First-principles data

Within r2SCAN+D3(BJ), ordered BaSn0.5Ge0.5O3 (space group #123) (1/1 superlattice) is found to have a computed E_gap of 0.68 eV.
Fe2CoRhN (space group #123) (1/1 superlattice) was studied in SevenNet-0 (machine-learned potential), where its elastic stiffness constant C44 equals 22.72 GPa, its isotropic Poisson ratio (VRH) equals 0.381, its polycrystalline longitudinal elastic wave velocity v_l equals 5.218 km/s, its aggregate shear-wave velocity V_S equals 2.285 km/s and its elastic-constant Debye temperature T_D equals 341.7 K.
ordered AlAs0.5P0.5 (space group #59) (2/2 superlattice) was studied in SCAN (remark: doubtful: it includes the strain energy of another functional's geometry), where its enthalpy of formation equals -0.32 eV/atom.
A 2D slab of stannic selenide (2L, θ = 180°, Se atop Se) was studied in PBE+D3, where its E_vac − E_CBM equals 5.11 eV.
Within DFT (PBE), ordered Al0.5Ga0.5Sb0.25As0.75 (space group #160) is found to have a crystallographic density D_x of 4.430 g/cm^3, a ⟨d_NN⟩ of 2.508 Å, a cell parameter a of 4.151 Å, a c of 40.68 Å and an average distance from Al to its 4 nearest neighbors of 2.545 Å.
BeBrCl (space group #49) (2/2 superlattice) was studied in PBE+D3(BJ), where its average distance from Cl to its 2 nearest neighbors equals 2.037 Å.
A 2D slab of MoSeTe was studied in HSE06@PBE, where its computed smallest direct gap equals 1.960 eV.
Y4SbBi3 (space group Pm-3m) was studied in rVV10, where its computed E_gap equals 0.00 eV.
Within PET-OMAD-S (machine-learned potential), HgZnSiSe4 (space group #82) is found to have an elastic stiffness constant C44 of 20.57 GPa, an isotropic Poisson ratio (VRH) of 0.281, a polycrystalline longitudinal elastic wave velocity v_l of 3.328 km/s, an aggregate shear-wave velocity V_S of 1.835 km/s and an elastic-constant Debye temperature T_D of 210.8 K.
ordered Cs0.5Rb0.5CuS2 (space group #12) (2/2 superlattice) was studied in r2SCAN meta-GGA, where its CBM effective mass equals 0.85 m_e.
A sheet of WSeTe (two layers, parallel, Se over Te) was studied in r2SCAN meta-GGA, where its computed E_gap equals 0.86 eV.
Within DFT (PBEsol), HfZr2MoC2N2 (space group #8) (1/1 superlattice) is found to have an average DOS within approximately ±0.4 eV of the Fermi level of 0.457 states/eV per atom.
Within GLLB-SC, CaPbCl4 (space group R-3m) (1 + 1 superlattice) (remark: doubtful) is found to have a hole effective mass (harmonic mean over directions) of 1.095 m_e.
ordered Sc0.5Al0.25In0.25N (space group #119) (1/1 superlattice) was studied in DFT (PBEsol), where its hole effective mass (harmonic mean over directions) equals 0.663 m_e.
Bi2ScFeO6 (space group #146) (1/1 superlattice) was studied in DFT (PBE), where its cell volume per atom equals 13.6 Å3/atom.
Within DFT (PBEsol), CdZnTeSe (space group R3m) is found to have a cell parameter a of 4.300 Å, a c of 21.02 Å, a crystallographic density D_x of 5.688 g/cm^3, a ⟨d_NN⟩ of 2.537 Å and an average distance from Te to its 4 nearest neighbors of 2.673 Å.